Calculated properties

## hydroxylated α-Al2O3(0001), with 15.3 bridging OH per nm², P atom (in F4P; bonded to 4 F, and to O of the surface) of reacted PF5 (split into F4HOP (with OH from the slab, with no bond to the surface) and F (on Al)), coverage 0.73 per nm²
r2SCAN+rVV10 results
remark: other products may be lower
d$_{min}$(P–F): 1.55 angstrom
longest P–F bond length: 1.64 angstrom
distance from adsorbate P to the bonded surface O atom: 1.54 angstrom
height h above the top non-H atom of the adsorbate-free slab: 3.1 angstrom